Computed values

We ran r2SCAN meta-GGA on a substitutional cadmium impurity at the aluminum site in luzonite-type Ga0.75Al0.25As (ordered phase of the alloy) and found that its closest cadmium–arsenic distance, charge state 0 is 2.57 Å, its off-centre displacement of the Cd atom at charge 0 is 0.03 Å, its closest cadmium–arsenic distance, charge state -1 is 2.58 Å and its off-centre displacement of the Cd atom at charge -1 is 0.01 Å.